Simulation summary

Compound & Space group & System & Method & Remark & Result \\
\hline
Hf$_3$ZrC$_2$N$_2$ & P4mm, No. 99 & $\mathrm{V_{Hf}}$ (q = 0) defect (site 3 of 3), 32-atom cell, chemical potentials of the pure elements & SCAN & doubtful: it includes the strain energy of another functional's geometry & formation energy 4.0 eV \\
Yb$_2$SnGe$_2$ (ytterbium tin germanide) & P4/mbm, No. 127 & $\mathrm{Al_{Ge}}$ defect, site fraction 1/12 & r²SCAN & - & energy of substitution 0.6 eV \\
AlGe$_{19}$Si$_4$ & P1, No. 1 & - & HSE06 & - & calculated max. energy gap near E$_F$ 0.608 eV; calculated energy separation between the highest filled and lowest empty states 0.000 eV \\
Sc$_8$CS$_4$ & R-3m, No. 166 & $\mathrm{C_{i}}$ (q = 0) defect, 26-atom cell, chemical potentials of the pure elements & r²SCAN & - & formation energy -2.2 eV \\
Y5Bi4Se & I4/m & - & PBEsol & - & mean density of states in a window of roughly ±0.2 eV centred on E$_F$ 0.247 states/eV per atom; G$_{Hill}$ 36.39 GPa; Hill Young's modulus E$_H$ 91.62 GPa; C$_{11}$ 140.4 GPa; C$_{12}$ 35.01 GPa; C$_{13}$ 15.91 GPa \\
Cd$_6$ZnHg$_3$Se$_2$Te$_8$ & Pm, No. 6 & - & Stillinger-Weber (force field) & - & V/N 32 Å^3/atom \\
TiGeO4 & I-4m2 & (100) surface, 5.6 Å film & rigid-ion Morse (force field) & - & surface energy γ 1.6 J/m^2 \\
V-Cr-Ru compound V$_3$Cr$_2$Ru & P4/mmm, No. 123 & (101)-oriented surface, 11.0 Å thick film & HSEsol & - & calculated bandgap 0.0 eV \\
Co-Pd-Zn compound CoPdZn$_2$ & P4/mmm, No. 123 & - & TM & - & mean density of states in a window of roughly ±0.2 eV centred on E$_F$ 0.536 states/eV per atom; average band velocity magnitude at E$_F$ 3.446 10⁵ m/s \\
La-Pt-Sn compound LaPt$_3$Sn & P2, No. 3 & $\mathrm{Bi_{Sn}}$ defect, site fraction 1/6 & vdW-DF-cx & - & mean density of states in a window of roughly ±0.4 eV centred on E$_F$ 0.419 states/eV per atom \\
Y$_5$SiSe$_5$(100) slab & C2/m, No. 12 & 18.2 Å thick film & LDA & - & mean density of states in a window of roughly ±0.2 eV centred on E$_F$ 0.309 states/eV per atom \\
Mn-Cr-Co compound Mn$_2$Cr$_6$Co & Immm, No. 71 & - & r²SCAN & doubtful & formation energy per atom 0.3 eV per atom \\